Simulation summary

Formula & System & Functional & Remark & Smallest-magnitude principal value of the ²⁷Al hyperfine tensor [MHz] & Principal ²⁷Al hyperfine coupling of second-largest magnitude [MHz] & Largest-magnitude principal value of the ²⁷Al hyperfine tensor [MHz] \\
\hline
wurtzite aluminium nitride & Ca$_{Al}$–C$_{N}$ pair, charge -1, spin 1/2, about C3v symmetry, nucleus: Al with 4 N at 1.87 to 1.89 Å, 4.16 Å from the atom with the most spin, mean of 6 alike & HSE06 & the isotropic part lacks core polarization & 0.32 & 0.75 & 1.95 \\